Calculated properties

lead manganese iodide PbMn2I6 (space group C2/m, no. 12)
functional: r2SCAN+rVV10
remark: without LO-TO splitting
highest zone-center phonon frequency: 165 cm-1